Formula & System & Method & Distance between the central Sc and the leaving N [Å] & Internuclear separation R(Sc–Cl) of the new bond [Å] & ∠(new ligand–central atom–leaving group) [degrees] \\
\hline
reaction intermediate for cleavage of the Sc–N bond in Sc(OH)F(H$_{2}$O)-NHSc(OH)$_{2}$(H$_{2}$O) (ScN cluster model) by HCl in aqueous solution & 3 further explicit waters, etchant at 1 mol/L, its parts already together, a path on which the metal first binds the new group; at this point: with the bond whole and a new group other than water on the metal & B3LYP-D4/C-PCM & 2.204 & 2.539 & 161 \\